DFT results

Zn2Hg2STe3 in P3m1 by TM → volume 29.0 Å³ per atom